CHF3 [#160] was studied in DFT-HSE06, where its calculated direct gap Eg^dir equals 11.52 eV.

Within DFT-HSE06, Ge2ON2 [P-1] is found to have a calculated direct gap Eg^dir of 3.15 eV and a calculated Eg (with SOC) of 3.08 eV.